Calculated properties

With DFT-LDA, we obtain for CHfNbS (P3m1, no. 156) (remark: doubtful: it includes the strain energy of another functional's geometry) a formation energy of -1.33 eV atom⁻¹.